First-principles data

crystal  case  theory  remark  free-surface segregation energy from an interstitial site in bulk Ir (negative if bound) (solute on the Ir fracture surface) [eV]
C at the coincidence interface of Ir(111) with bcc Ta(110)  one solute atom per 0.77 nm², matched at 6:5 surface cells, rotated by 19.5°, Ta strained by 0.8% and -1.3%  r2SCAN meta-GGA  not checked against measurements; an idealized interface, with no sites tried inside the Ta; the conductor would break within itself first  -2.38
B segregant at the Ti-terminated Ir(111)/TiN(111) coincidence interface  solute coverage 1 atom per 1.02 nm², 16:13 coincidence cell, 13.9° rotation, TiN strained 0.8% and 0.8%  r2SCAN meta-GGA  not checked against measurements; an idealized interface, with no sites tried inside the TiN; the conductor would break within itself first  -1.39